Calculated properties

DFT (PBEsol) gives RbLiTa2O6 (Fm-3m, no. 225) (at 2.5 GPa) (remark: doubtful) a harmonic average of the effective mass of holes over crystal directions of 1.494 mₑ.
DFT (PBEsol) gives Li2PNO2 (Cmc21) (+2% biaxial strain in the (010) plane) an εs of 6.8.